pre-reaction complex of the gas-phase ligand exchange WH$_3$(O)F + BH$_3$ → WH$_4$(O) + BH$_2$F, S = 0; ωB97X-V; total Hirshfeld charge on the first reactant's atoms: 0.09 e
the reactant complex of the gas-phase oxidative addition Ru(C6H6) + HBr → RuH(C6H6)Br, triplet; ωB97X-D3(BJ); total Hirshfeld charge on the first reactant's atoms: -0.14 e; net spin population on the first reactant's atoms: 1.91